DFT results

Formula & Case & Method & Remark & log_10 k(100 °C) for barrier crossing by the adsorbed reactant (k in s⁻¹) & log_10 k(200 °C) for barrier crossing by the adsorbed reactant (k in s⁻¹) & log_10 k(300 °C) for barrier crossing by the adsorbed reactant (k in s⁻¹) & log_10 k(400 °C) for barrier crossing by the adsorbed reactant (k in s⁻¹) \\
\hline
Si(111), with one H on each top Si atom & reaction Si-H* + AlMe2(OiPr) → Si-AlMe(OiPr)* + CH4 (ligand exchange on a hydrogen-ended surface), 1.15 nm² cell & transition-state theory on r2SCAN+rVV10 & not checked against measurements & -3.0 & 0.0 & 2.0 & 3.4 \\